Simulation summary

compound	space group	system	functional	remark	result
W4NbC5	Amm2	-	PET-OMAD-S (machine-learned potential)	-	compression modulus 342 GPa
FeCo4Mn	P6/mmm	uniaxial strain ε = -2.4% along [0001]	DFT-PBEsol	doubtful	⟨ε⊥⟩ 0.266 %
AgCuHgSnS4	I-4	+1% (100) biaxial strain	DFT-r2SCAN	-	volume 23.1 Å³ per atom
Cs2K2AgAuSb2	P-1	-	DFT-r2SCAN	-	average distance between Au and its 2 nearest neighbours 2.667 Å